Within GGA-PBE, a two-dimensional crystal of BiScSb₂Se₂Te₄ is found to have a harmonic mean of the directional hole effective masses of 0.880 m_e and a mixing energy relative to isostructural BiSb₃Se₂Te₄ and BiSc₃Se₂Te₄ sheets of -12.15 meV/atom.